An O atom (bonded to 3 Ga; 2.70 Å from the defect) at an O vacancy holding two H (charge 0; as two H on metals; the missing O was bonded to 1 In and 2 Ga; nearest metals Ga at 1.9 Å, Ga at 2.0 Å, In at 2.2 Å, In at 3.2 Å and Ga at 3.2 Å) in In-Ga-O in the amorphous phase (In:Ga at. ratio 1:1) was studied in LAK on r2SCAN geometries (remark: such values missed their lab check; a learned potential made the glass), where its ¹⁷O QCC (C_Q) equals 5.69 MHz.
An O atom (bonded to 3 Ga at 1.88 to 1.90 Å) in amorphous Ga2O3 (a-Ga2O3) (quenched structure 4, no defects) was studied in r²SCAN (remark: such values missed their lab check; a learned potential made the glass), where its ¹⁷O QCC (C_Q) equals 5.82 MHz and its EFG asymmetry parameter η equals 0.15.
An O atom (bonded to 3 In and 1 Ga; 2.66 Å from the defect) at interstitial H (charge +1; as a hydroxyl; nearest metals Zn at 2.4 Å, In at 2.6 Å, In at 2.9 Å, In at 3.1 Å and Ga at 3.2 Å) in amorphous InGaZnO4 of low density (5.24 g/cm³) was studied in LAK on r2SCAN geometries (remark: such values missed their lab check; a learned potential made the glass), where its ¹⁷O QCC (C_Q) equals -2.93 MHz.
Within LAK on r2SCAN geometries, an O atom (bonded to 3 In; 3.21 Å from the defect) at an O vacancy holding one H (charge -1; as H on metal; the missing O was bonded to 3 In; nearest metals In at 1.4 Å, In at 1.9 Å, In at 2.3 Å, In at 3.1 Å and In at 3.8 Å) in amorphous In2O3 (remark: such values missed their lab check; a learned potential made the glass; metals trap two of the electrons, and in HSE06 such forms are almost never as stable as charge +1) is found to have a ¹⁷O QCC (C_Q) of 4.23 MHz.
Within LAK on r2SCAN geometries, an O atom (bonded to 2 In and 2 Ga at 2.04 to 2.19 Å) in amorphous multicomponent oxide with In, Ga and Zn cations in a mole ratio of 1:2:1 (quenched structure 2, no defects) (remark: such values missed their lab check; a learned potential made the glass) is found to have a ¹⁷O QCC (C_Q) of -2.20 MHz.
An O atom (bonded to 3 In and 1 Ga at 1.88 to 2.43 Å) in amorphous multicomponent oxide with In, Ga and Zn cations in a mole ratio of 2:2:1 (quenched structure 7, no defects) was studied in LAK on r2SCAN geometries (remark: such values missed their lab check; a learned potential made the glass), where its ¹⁷O QCC (C_Q) equals -3.12 MHz.
An O atom (bonded to 4 In; 2.48 Å from the defect) at an O vacancy holding one H (charge -1; as H on metal; the missing O was bonded to 3 In; nearest metals In at 2.0 Å, In at 2.0 Å, In at 2.2 Å, In at 3.3 Å and In at 3.8 Å) in In-Zn-O in the amorphous phase (In:Zn at. ratio 2:1) was studied in HSE06 on r2SCAN geometries (remark: such values missed their lab check; a learned potential made the glass; the structure isn't a minimum in HSE06; it may ionize in a larger cell; metals trap two of the electrons, and in HSE06 such forms are almost never as stable as charge +1; includes a lasting rearrangement of the glass), where its ¹⁷O QCC (C_Q) equals 5.07 MHz.
An O atom (bonded to 1 Ga and 2 Zn; 1.82 Å from the defect) at an O vacancy holding two H (charge +2; as one H on metal and a hydroxyl; the missing O was bonded to 1 Ga and 3 Zn; nearest metals Ga at 1.7 Å, Zn at 2.0 Å, Zn at 2.1 Å, Zn at 2.4 Å and Ga at 3.3 Å) in amorphous multicomponent oxide with In, Ga and Zn cations in a mole ratio of 1:3:6 was studied in r²SCAN (remark: such values missed their lab check; a learned potential made the glass; includes a lasting rearrangement of the glass; the sign means little, as η is near 1), where its ¹⁷O QCC (C_Q) equals -3.69 MHz and its EFG asymmetry parameter η equals 0.96.
Within LAK on r2SCAN geometries, an O atom (bonded to 4 In; 2.61 Å from the defect) at an O vacancy holding two H (charge 0; as two H on metals; the missing O was bonded to 3 In and 1 Zn; nearest metals In at 2.0 Å, In at 2.2 Å, In at 2.3 Å, Zn at 3.1 Å and Ga at 3.6 Å) in amorphous In-Ga-Zn oxide (In:Ga:Zn = 2:1:1) (remark: such values missed their lab check; a learned potential made the glass; the sign means little, as η is near 1) is found to have a ¹⁷O QCC (C_Q) of 3.32 MHz.
Within r²SCAN, an O atom (bonded to 1 Ga and 3 Zn; 3.58 Å from the defect) at an O vacancy holding one H (charge +1; as H on metal; the missing O was bonded to 4 Zn; nearest metals Zn at 1.8 Å, Zn at 2.0 Å, Zn at 2.5 Å, Zn at 3.0 Å and Ga at 3.0 Å) in Ga-Zn-O in the amorphous phase (Ga:Zn at. ratio 1:2) (remark: such values missed their lab check; a learned potential made the glass) is found to have a ¹⁷O QCC (C_Q) of -3.02 MHz and an EFG asymmetry parameter η of 0.70.
An O atom (bonded to 3 In and 1 Ga at 2.00 to 2.26 Å) in amorphous In-Ga-Zn oxide (In:Ga:Zn = 3:2:1) (defect-free, quenched sample 1) was studied in LAK on r2SCAN geometries (remark: such values missed their lab check; a learned potential made the glass), where its ¹⁷O QCC (C_Q) equals -2.71 MHz.
Within HSE06 on r2SCAN geometries, an O atom (bonded to 3 In and 1 Zn; 3.56 Å from the defect) at interstitial H (charge -1; as H on metal; nearest metals In at 1.8 Å, Zn at 1.8 Å, In at 2.8 Å, Zn at 2.8 Å and Zn at 3.0 Å) in amorphous multicomponent oxide with In, Ga and Zn cations in a mole ratio of 3:1:2 (remark: such values missed their lab check; a learned potential made the glass; usually not the lowest form at this charge; includes a lasting rearrangement of the glass) is found to have a ¹⁷O QCC (C_Q) of 2.10 MHz.